Computed values

Within r2SCAN, Ni$_6$RuZn [P4/mmm] is found to have a max. atomic moment of 1.59 μ_B, a magnetic polarization J of 0.71 T, an absolute spin polarisation at the Fermi level of 32 % and an energy by which FM order is favored over the best competing order of 58 meV per magnetic atom.

Cl$_6$Cu$_2$Re [P321] was studied in r2SCAN+rVV10, where its max. atomic moment equals 1.72 μ_B, its magnetic polarization J equals 0.00 T and its energy by which FM order is favored over the best competing order equals -22 meV per magnetic atom.

Within r2SCAN, SiVZr [P4/nmm] (remark: the magnetic order is undecided) is found to have a max. atomic moment of 0.32 μ_B, a magnetic polarization J of 0.00 T, an absolute spin polarisation at the Fermi level of 0.00 % and an energy by which FM order is favored over the best competing order of 0.0 meV per magnetic atom.

copper sulfate [Pnma] was studied in r2SCAN+U+rVV10, where its max. atomic moment equals 0.76 μ_B, its magnetic polarization J equals 0.00 T and its energy by which FM order is favored over the best competing order equals -9 meV per magnetic atom. Experiment gives it an ordered moment of 0.83 μB (for Cu, 4.2 K).

Within r2SCAN+U, W7O16 [Imm2] is found to have a max. atomic moment of 1.35 μ_B, a magnetic polarization J of 0.42 T, an absolute spin polarisation at the Fermi level of 100 % and an energy by which FM order is favored over the best competing order of 14 meV per magnetic atom.

copper iron sulfide [P$\bar{4}$m2] was studied in r2SCAN, where its max. atomic moment equals 3.37 μ_B, its magnetic polarization J equals 0.00 T and its energy by which FM order is favored over the best competing order equals -411 meV per magnetic atom. Measurements on CuFeS2 (chalcopyrite, I-42d) find an ordered moment of 3.8 μB (for Fe).

Within r2SCAN+U, C$_6$Na$_2$Ni$_2$O$_{15}$ [R$\bar{3}$c] (remark: the magnetic order is undecided) is found to have a max. atomic moment of 1.74 μ_B, a magnetic polarization J of 0.00 T and an energy by which FM order is favored over the best competing order of -1 meV per magnetic atom.

Mg$_{12}$TcTe$_{16}$Zn$_3$ [I$\bar{4}$3m] was studied in r2SCANh (remark: the magnetic order is undecided), where its max. atomic moment equals 3.66 μ_B and its magnetic polarization J equals 0.06 T.

Within r2SCAN, InPt$_2$Sm$_5$ [I4/mcm] (remark: 4f moments left out) is found to have a max. atomic moment of 0.04 μ_B, a magnetic polarization J of 0.03 T and an absolute spin polarisation at the Fermi level of 3 %.

Within r2SCAN, Fe3Ni4Zn [P4/mmm] is found to have a max. atomic moment of 3.04 μ_B, a magnetic polarization J of 1.46 T, an absolute spin polarisation at the Fermi level of 47 % and an energy by which FM order is favored over the best competing order of 62 meV per magnetic atom.

Within r2SCAN+rVV10, Ge$_{11}$MoSe$_4$Te$_8$ [P3m1] is found to have a max. atomic moment of 2.34 μ_B, a magnetic polarization J of 0.08 T, an absolute spin polarisation at the Fermi level of 93 % and an energy by which FM order is favored over the best competing order of 22 meV per magnetic atom.

In$_{15}$O$_{24}$Zn [R$\bar{3}$] was studied in r2SCAN (remark: the magnetic order is undecided), where its max. atomic moment equals 0.15 μ_B, its magnetic polarization J equals 0.02 T and its energy by which FM order is favored over the best competing order equals 0.0 meV per magnetic atom.